The (111) CTB in cubic Te1 Zn1 (F-43m) (rotational twin, 2% biaxial compressive strain in-plane, periodic images 36 Å apart) was studied in HSE06 on r2SCAN geometries (remark: not checked against measurements; a shift away from the gap comes only from the repetition), where its theoretical BGN equals 0.002 eV, its valence band maximum relative to that of the perfect crystal equals 0.006 eV and its conduction band offset relative to the perfect crystal (positive upward) equals 0.004 eV.
The (0001) 1SSF(2,4) in hexagonal C1 Si1 (P6_3mc) (6H stacking, Zhdanov indices ordered towards the Si face, with a fault periodicity of 45 Å) was studied in DFT (r2SCAN) (remark: not checked against measurements), where its theoretical BGN equals 0.169 eV, its valence band maximum relative to that of the perfect crystal equals 0.011 eV and its conduction band offset relative to the perfect crystal (positive upward) equals -0.158 eV.
The intrinsic stacking fault (ISF) on (111) in cubic Ga1 P1 (F-43m) (3% out-of-plane compression, with work against the resulting constant stress counted in the energy, periodic array with 52 Å spacing) was studied in TASK on r2SCAN geometries (remark: not checked against measurements; a shift away from the gap comes only from the repetition), where its theoretical BGN equals 0.018 eV, its valence band maximum relative to that of the perfect crystal equals -0.010 eV and its conduction band offset relative to the perfect crystal (positive upward) equals -0.028 eV.
Within TASK on r2SCAN geometries, the hexagonal stacking inclusion, four layers thick, on (111) in cubic As1 In1 (F-43m) (both faces combined, in a supercell with a 56 Å repeat) (remark: not checked against measurements; a shift away from the gap comes only from the repetition) is found to have a theoretical BGN of -0.003 eV, a valence band maximum relative to that of the perfect crystal of 0.017 eV and a conduction band offset relative to the perfect crystal (positive upward) of 0.020 eV.
The intrinsic stacking fault (ISF) on (111) in cubic S1 Zn1 (F-43m) (2% biaxial tensile strain in the plane, periodic repeat of 52 Å) was studied in DFT (r2SCAN) (remark: not checked against measurements; a shift away from the gap comes only from the repetition), where its theoretical BGN equals -0.017 eV, its valence band maximum relative to that of the perfect crystal equals -0.007 eV and its conduction band offset relative to the perfect crystal (positive upward) equals 0.010 eV.
Within DFT (r2SCAN), the hexagonal stacking inclusion, four layers thick, on (111) in cubic Al1 Sb1 (F-43m) (both faces combined, in a supercell with a 57 Å repeat) (remark: not checked against measurements; a shift away from the gap comes only from the repetition) is found to have a theoretical BGN of 0.049 eV, a valence band maximum relative to that of the perfect crystal of 0.053 eV and a conduction band offset relative to the perfect crystal (positive upward) of 0.003 eV.